First-principles data

In the lab, unstrained GeO2 (hexagonal, quartz type, P3121) shows a band gap of 6.6 eV. Calculations on α-quartz germanium dioxide (+2.25% shear, axes [1-100] and [11-20]) with DFT (r2SCAN) yield a computed E_gap of 4.20 eV.
With PET-OMAD-S (machine-learned potential), we obtain for YScIn2N4 (yttrium scandium indium nitride) (space group Cm) a lowest q = 0 optical phonon frequency ν_opt (minus sign if imaginary) of 116.6 cm-1.
With DFT-PBEsol, we obtain for intermetallic BaLaNi2Bi2 (space group P-3m1) an elastic constant C33 of 70.84 GPa, an elastic constant C44 of 30.69 GPa, a Poisson's ratio νH in the Hill approximation of 0.348, a longitudinal sound speed in the polycrystalline material of 3.263 km s⁻¹, a speed of sound (shear waves, polycrystal) of 1.575 km s⁻¹ and an elastic Debye temperature θD of 177.0 K.
Calculations on MoP2 (molybdenum diphosphide) (space group Cmc2_1) (+6.75% shear, axes [001] and [010]) with DFT-PBEsol yield a DOS within ~0.2 eV of EF of 0.175 states/eV per atom, a Drude ħω_p (rms average over x, y and z) of 2.103 eV, an orientation-averaged ρλ product of 44.74 10⁻¹⁶ Ω m², a strain energy of 32.24 meV per atom and a shearing stress of 10.55 GPa.